DFT results

At the hybrid DFT (HSE06) level, Ca₆Mg₂N (Fm3̄m) shows a computed band gap of 0.00 eV.